Simulation summary

Formula & Symmetry & Case & Theory & Remark & Result & observed \\
\hline
AgTl2I3 & R-3 & Te substituting for I (1-fold site), 1 in 18 & LDA & doubtful: it includes the strain energy of another functional's geometry & substitution energy 2.03 eV & - \\
Mn$_{3}$Ir$_{2}$Pt$_{10}$Ga & #25 & long dopant–dopant distance & HSE06 & - & DOS near E$_{F}$ (about ±0.4 eV) 0.480 states/eV per atom; spin polarization near the Fermi level 14.48 %; total magnetization of the cell 13.45 μB; largest local spin magnetic moment μ$_{spin}$ 4.307 μB & - \\
TaRh$_{7}$ & #225 & - & r2SCAN & - & DOS near E$_{F}$ (about ±0.4 eV) 1.000 states/eV per atom & - \\
CsRbBi2S4 & C2 & - & HSE06 & - & calculated bandgap energy 2.60 eV & - \\
Ni$_{3}$Si$_{4}$ & #12 & - & HSE06 & - & DOS near E$_{F}$ (about ±0.2 eV) 0.255 states/eV per atom & - \\
Sc$_{4}$BiAsSe$_{2}$ & #10 & P incorporated on the Se sublattice (PSe) (site 2 of 2), 1/8 substitution & LDA & doubtful: it includes the strain energy of another functional's geometry & substitution energy -0.03 eV & - \\
SrAuAs & #109 & (110) surface, slab thickness = 6.2 Å & LDA & - & E$_{vac}$ − E$_{CBM}$ 3.42 eV & - \\
BaCu$_{6}$As$_{2}$ & #123 & Ge incorporated on the As sublattice (GeAs), dopant: Ge, 25% & HSE06 & - & DOS near E$_{F}$ (about ±0.4 eV) 0.260 states/eV per atom & - \\
MgAlB$_{4}$ & #191 & (11$\bar{2}$0) surface, slab thickness = 6.1 Å & TASK & - & calculated bandgap energy 0.00 eV & bulk MgAlB4 (phase not stated): band gap 0 eV (a metal, no gap) \\
FeC$_{6}$Sn$_{2}$N$_{6}$ & #147 & - & revTPSS & - & calculated lowest direct bandgap 3.683 eV & - \\
ordered Cd$_{0.5}$Zn$_{0.5}$Se$_{0.5}$Te$_{0.5}$ & #24 & neutral vacancy on the Zn sublattice (VZn), 32 atoms/cell & HSE06 & - & calculated largest gap near E$_{F}$ 1.492 eV; calculated gap between the highest occupied and lowest unoccupied levels 0.000 eV & - \\
Ti$_{3}$Ge & #139 & Bi incorporated on the Ge sublattice (BiGe), 1/9 substitution & PBEsol & - & DOS near E$_{F}$ (about ±0.4 eV) 1.174 states/eV per atom & - \\
ordered W$_{0.5}$Mo$_{0.5}$S$_{0.75}$Te$_{1.25}$ & #156 & - & rVV10 & - & polycrystalline shear modulus in the Voigt-Reuss-Hill approximation 29.28 GPa; E$_{Hill}$ 72.31 GPa; single-crystal elastic constant C11 137.6 GPa; single-crystal elastic constant C12 32.50 GPa; single-crystal elastic constant C13 15.09 GPa & - \\
Zr6N & P-31m & - & r2SCAN & - & volume per atom 20.7 Å^3/atom & - \\
AgCuO$_{2}$ & #194 & neutral H interstitial (H$_{i}$), 32 atoms/cell & r2SCAN+rVV10 & - & largest local spin magnetic moment μ$_{spin}$ 0.986 μB & - \\
Ti$_{2}$Al$_{3}$ & - & (100) film, approximately 8 Å thick, {110} in cubic notation, with silicon replacing the outermost aluminum & PBEsol & - & DOS near E$_{F}$ (about ±0.2 eV) 0.859 states/eV per atom & - \\